With r²SCAN, we obtain for Co4PdTa (F-43m) a λ at the reflectance dip of 550 nm and a reflectance at the dip of 52 %.